Crystal & Space group & System & Theory & Remark & Result \\
\hline
cubic cobalt disilicide & Fm$\bar{3}$m, no. 225 & cleavage along a (111) plane doped with Al at Si sites, fluorite-type structure, 2.05 Al per nm² or 1 per 4 primitive cells of the plane, neutral cell, cut between atomic planes 1.53 Å apart, with Si outermost on both sides & DFT (r2SCAN) & - & ideal work of separation (rigid, fully separated) 3.522 J m-2 \\
tetragonal vanadium trialuminide & I4/mmm, no. 139 & cleavage along the (101) plane, D022 structure, cut between atomic planes 0.85 Å apart, with Al outermost on both sides & DFT (r2SCAN) & r2SCAN probably overstates the clean faces' magnetism & decohesion energy without relaxation at a separation of 0.15 Å beyond the equilibrium interplanar spacing 0.103 J m-2; decohesion energy without relaxation at a separation of 0.3 Å beyond the equilibrium interplanar spacing 0.362 J m-2; decohesion energy without relaxation at a separation of 0.45 Å beyond the equilibrium interplanar spacing 0.717 J m-2; decohesion energy without relaxation at a separation of 0.6 Å beyond the equilibrium interplanar spacing 1.118 J m-2; decohesion energy without relaxation at a separation of 0.8 Å beyond the equilibrium interplanar spacing 1.660 J m-2; decohesion energy without relaxation at a separation of 1.05 Å beyond the equilibrium interplanar spacing 2.272 J m-2 \\
tetragonal molybdenum disilicide & I4/mmm, no. 139 & cleavage along a (001) plane doped with O at Si sites, C11b structure, 2.44 O per nm² or 1 per 4 primitive cells of the plane, neutral cell, cut between atomic planes 1.33 Å apart, with Si outermost on both sides & DFT (r2SCAN) & - & decohesion energy without relaxation at a separation of 0.25 Å beyond the equilibrium interplanar spacing 0.340 J m-2; decohesion energy without relaxation at a separation of 0.45 Å beyond the equilibrium interplanar spacing 0.878 J m-2; decohesion energy without relaxation at a separation of 0.56 Å beyond the equilibrium interplanar spacing 1.205 J m-2; decohesion energy without relaxation at a separation of 0.65 Å beyond the equilibrium interplanar spacing 1.473 J m-2; decohesion energy without relaxation at a separation of 0.9 Å beyond the equilibrium interplanar spacing 2.178 J m-2; decohesion energy without relaxation at a separation of 1.4 Å beyond the equilibrium interplanar spacing 3.218 J m-2 \\
TiN & Fm-3m & cleavage through a sheet of Hf on Ti sites in the (100) plane, 2.79 Hf per nm² or 1 per 4 primitive cells of the plane, neutral cell, cut between atomic planes 2.12 Å apart, with Ti and N outermost on both sides & DFT (r2SCAN) & - & decohesion energy without relaxation at a separation of 0.25 Å beyond the equilibrium interplanar spacing 0.454 J m-2; decohesion energy without relaxation at a separation of 0.38 Å beyond the equilibrium interplanar spacing 0.840 J m-2; decohesion energy without relaxation at a separation of 0.45 Å beyond the equilibrium interplanar spacing 1.052 J m-2; decohesion energy without relaxation at a separation of 0.65 Å beyond the equilibrium interplanar spacing 1.615 J m-2; decohesion energy without relaxation at a separation of 0.9 Å beyond the equilibrium interplanar spacing 2.175 J m-2; decohesion energy without relaxation at a separation of 1.4 Å beyond the equilibrium interplanar spacing 2.798 J m-2 \\
hexagonal gallium(III) nitride & P6$_{3}$mc, no. 186 & cleavage along a (10$\bar{1}$0) plane doped with In at Ga sites, wurtzite structure, 1.51 In per nm² or 1 per 4 primitive cells of the plane, neutral cell, cut between atomic planes 1.84 Å apart, with Ga and N outermost on both sides & DFT (r2SCAN) & - & decohesion energy without relaxation at a separation of 0.25 Å beyond the equilibrium interplanar spacing 0.485 J m-2; decohesion energy without relaxation at a separation of 0.45 Å beyond the equilibrium interplanar spacing 1.179 J m-2; decohesion energy without relaxation at a separation of 0.65 Å beyond the equilibrium interplanar spacing 1.892 J m-2; decohesion energy without relaxation at a separation of 0.9 Å beyond the equilibrium interplanar spacing 2.669 J m-2; decohesion energy without relaxation at a separation of 1.4 Å beyond the equilibrium interplanar spacing 3.699 J m-2; decohesion energy without relaxation at a separation of 2.2 Å beyond the equilibrium interplanar spacing 4.364 J m-2 \\
Mo & Im-3m & cleavage through a sheet of La on Mo sites in the (100) plane, 2.52 La per nm² or 1 per 4 primitive cells of the plane, neutral cell, cut between atomic planes 1.58 Å apart & DFT (r2SCAN) & r2SCAN probably overstates the clean faces' magnetism & ideal work of separation (rigid, fully separated) 6.083 J m-2 \\
Ru & P63/mmc & cleavage through a sheet of Al on Ru sites in the (0001) plane, 15.79 Al per nm² or 1 per primitive cell of the plane, neutral cell, cut between atomic planes 2.13 Å apart & DFT (r2SCAN) & - & decohesion energy without relaxation at a separation of 0.25 Å beyond the equilibrium interplanar spacing 0.424 J m-2; decohesion energy without relaxation at a separation of 0.45 Å beyond the equilibrium interplanar spacing 1.109 J m-2; decohesion energy without relaxation at a separation of 0.56 Å beyond the equilibrium interplanar spacing 1.528 J m-2; decohesion energy without relaxation at a separation of 0.65 Å beyond the equilibrium interplanar spacing 1.871 J m-2; decohesion energy without relaxation at a separation of 0.9 Å beyond the equilibrium interplanar spacing 2.758 J m-2; decohesion energy without relaxation at a separation of 1.4 Å beyond the equilibrium interplanar spacing 4.021 J m-2 \\
cubic metallic rhodium & Fm$\bar{3}$m, no. 225 & cleavage along a (111) plane doped with Hf at Rh sites, 4.0 Hf per nm² or 1 per 4 primitive cells of the plane, neutral cell, cut between atomic planes 2.19 Å apart & DFT (r2SCAN) & r2SCAN probably overstates the clean faces' magnetism & decohesion energy without relaxation at a separation of 0.25 Å beyond the equilibrium interplanar spacing 0.417 J m-2; decohesion energy without relaxation at a separation of 0.45 Å beyond the equilibrium interplanar spacing 1.049 J m-2; decohesion energy without relaxation at a separation of 0.5 Å beyond the equilibrium interplanar spacing 1.218 J m-2; decohesion energy without relaxation at a separation of 0.65 Å beyond the equilibrium interplanar spacing 1.716 J m-2; decohesion energy without relaxation at a separation of 0.9 Å beyond the equilibrium interplanar spacing 2.467 J m-2; decohesion energy without relaxation at a separation of 1.4 Å beyond the equilibrium interplanar spacing 3.542 J m-2 \\
trigonal zirconium(IV) sulfide & P$\bar{3}$m1, no. 164 & cleavage along the (0001) plane, 1T polytype, cut between atomic planes 2.97 Å apart, with S outermost on both sides & r2SCAN+rVV10 & - & decohesion energy without relaxation at a separation of 1.05 Å beyond the equilibrium interplanar spacing 0.128 J m-2; decohesion energy without relaxation at a separation of 1.4 Å beyond the equilibrium interplanar spacing 0.168 J m-2; decohesion energy without relaxation at a separation of 1.9 Å beyond the equilibrium interplanar spacing 0.210 J m-2; decohesion energy without relaxation at a separation of 2.6 Å beyond the equilibrium interplanar spacing 0.245 J m-2; decohesion energy without relaxation at a separation of 3.6 Å beyond the equilibrium interplanar spacing 0.272 J m-2; ideal work of separation (rigid, fully separated) 0.311 J m-2 \\
Cu & Fm-3m & cleavage through a sheet of Zr on Cu sites in the (100) plane, 3.92 Zr per nm² or 1 per 4 primitive cells of the plane, neutral cell, cut between atomic planes 1.79 Å apart & DFT (r2SCAN) & - & decohesion energy without relaxation at a separation of 2.2 Å beyond the equilibrium interplanar spacing 3.156 J m-2; ideal work of separation (rigid, fully separated) 3.514 J m-2 \\
Hf & P63/mmc & cleavage on the (11-20) plane, cut between atomic planes 1.60 Å apart & DFT (r2SCAN) & r2SCAN probably overstates the clean faces' magnetism & decohesion energy without relaxation at a separation of 1.4 Å beyond the equilibrium interplanar spacing 2.352 J m-2; decohesion energy without relaxation at a separation of 1.9 Å beyond the equilibrium interplanar spacing 3.090 J m-2; decohesion energy without relaxation at a separation of 2.6 Å beyond the equilibrium interplanar spacing 3.727 J m-2; decohesion energy without relaxation at a separation of 3.6 Å beyond the equilibrium interplanar spacing 4.142 J m-2; ideal work of separation (rigid, fully separated) 4.346 J m-2 \\
hexagonal silicon carbide & P6$_{3}$mc, no. 186 & cleavage along the (10$\bar{1}$4) plane, 4H polytype, cut between atomic planes 0.16 Å apart, with Si outermost on one side and C on the other & DFT (r2SCAN) & - & decohesion energy without relaxation at a separation of 0.15 Å beyond the equilibrium interplanar spacing 0.279 J m-2; decohesion energy without relaxation at a separation of 0.3 Å beyond the equilibrium interplanar spacing 0.982 J m-2; decohesion energy without relaxation at a separation of 0.45 Å beyond the equilibrium interplanar spacing 1.939 J m-2; decohesion energy without relaxation at a separation of 0.6 Å beyond the equilibrium interplanar spacing 3.023 J m-2; decohesion energy without relaxation at a separation of 0.68 Å beyond the equilibrium interplanar spacing 3.619 J m-2; decohesion energy without relaxation at a separation of 0.8 Å beyond the equilibrium interplanar spacing 4.506 J m-2 \\
cubic Cu$_{3}$Au & Pm$\bar{3}$m, no. 221 & cleavage along the (111) plane, L12 structure, cut between atomic planes 2.16 Å apart, with Cu and Au outermost on both sides & DFT (r2SCAN) & - & decohesion energy without relaxation at a separation of 1.05 Å beyond the equilibrium interplanar spacing 1.599 J m-2; decohesion energy without relaxation at a separation of 1.4 Å beyond the equilibrium interplanar spacing 1.972 J m-2; decohesion energy without relaxation at a separation of 1.9 Å beyond the equilibrium interplanar spacing 2.306 J m-2; decohesion energy without relaxation at a separation of 2.6 Å beyond the equilibrium interplanar spacing 2.537 J m-2; decohesion energy without relaxation at a separation of 3.6 Å beyond the equilibrium interplanar spacing 2.643 J m-2; ideal work of separation (rigid, fully separated) 2.674 J m-2 \\
cubic beryllium telluride & F$\bar{4}$3m, no. 216 & cleavage along the (100) plane, cut between atomic planes 1.42 Å apart, with Be outermost on one side and Te on the other & DFT (r2SCAN) & - & decohesion energy without relaxation at a separation of 1.05 Å beyond the equilibrium interplanar spacing 1.746 J m-2; decohesion energy without relaxation at a separation of 1.4 Å beyond the equilibrium interplanar spacing 2.467 J m-2; decohesion energy without relaxation at a separation of 1.9 Å beyond the equilibrium interplanar spacing 3.129 J m-2; decohesion energy without relaxation at a separation of 2.6 Å beyond the equilibrium interplanar spacing 3.438 J m-2; decohesion energy without relaxation at a separation of 3.6 Å beyond the equilibrium interplanar spacing 3.571 J m-2 \\
hexagonal aluminum nitride & P6$_{3}$mc, no. 186 & cleavage along a (10$\bar{1}$0) plane doped with Cd at Al sites, wurtzite structure, 1.62 Cd per nm² or 1 per 4 primitive cells of the plane, neutral cell, cut between atomic planes 1.79 Å apart, with Al and N outermost on both sides & DFT (r2SCAN) & - & ideal work of separation (rigid, fully separated) 5.488 J m-2 \\
rhombohedral aluminium oxide & R$\bar{3}$c, no. 167 & cleavage along a (01$\bar{1}$2) plane doped with Ca at Al sites, corundum-type structure, 2.05 Ca per nm² or 1 per 2 primitive cells of the plane, neutral cell, cut between atomic planes 1.35 Å apart, with O outermost on both sides & DFT (r2SCAN) & - & decohesion energy without relaxation at a separation of 0.25 Å beyond the equilibrium interplanar spacing 0.553 J m-2; decohesion energy without relaxation at a separation of 0.4 Å beyond the equilibrium interplanar spacing 1.126 J m-2; decohesion energy without relaxation at a separation of 0.45 Å beyond the equilibrium interplanar spacing 1.323 J m-2; decohesion energy without relaxation at a separation of 0.65 Å beyond the equilibrium interplanar spacing 2.071 J m-2; decohesion energy without relaxation at a separation of 0.9 Å beyond the equilibrium interplanar spacing 2.841 J m-2; decohesion energy without relaxation at a separation of 1.4 Å beyond the equilibrium interplanar spacing 3.796 J m-2 \\
cubic platinum & Fm$\bar{3}$m, no. 225 & cleavage along the (311) plane, cut between atomic planes 1.19 Å apart & DFT (r2SCAN) & a lower, probably false magnetic state was set aside & decohesion energy without relaxation at a separation of 0.15 Å beyond the equilibrium interplanar spacing 0.131 J m-2; decohesion energy without relaxation at a separation of 0.3 Å beyond the equilibrium interplanar spacing 0.434 J m-2; decohesion energy without relaxation at a separation of 0.45 Å beyond the equilibrium interplanar spacing 0.818 J m-2; decohesion energy without relaxation at a separation of 0.55 Å beyond the equilibrium interplanar spacing 1.089 J m-2; decohesion energy without relaxation at a separation of 0.6 Å beyond the equilibrium interplanar spacing 1.226 J m-2; decohesion energy without relaxation at a separation of 0.8 Å beyond the equilibrium interplanar spacing 1.755 J m-2 \\
hexagonal tantalum mononitride & P$\bar{6}$m2, no. 187 & cleavage along a (10$\bar{1}$0) plane decorated with B interstitials, WC-type structure, 2.95 B per nm² or 1 per 4 primitive cells of the plane, neutral cell, cut between atomic planes 1.70 Å apart, with N outermost on one side and Ta on the other & DFT (r2SCAN) & r2SCAN probably overstates the clean faces' magnetism & decohesion energy without relaxation at a separation of 0.25 Å beyond the equilibrium interplanar spacing 0.814 J m-2; decohesion energy without relaxation at a separation of 0.45 Å beyond the equilibrium interplanar spacing 1.961 J m-2; decohesion energy without relaxation at a separation of 0.65 Å beyond the equilibrium interplanar spacing 3.089 J m-2; decohesion energy without relaxation at a separation of 0.9 Å beyond the equilibrium interplanar spacing 4.237 J m-2; decohesion energy without relaxation at a separation of 1.4 Å beyond the equilibrium interplanar spacing 5.295 J m-2; decohesion energy without relaxation at a separation of 2.2 Å beyond the equilibrium interplanar spacing 5.709 J m-2 \\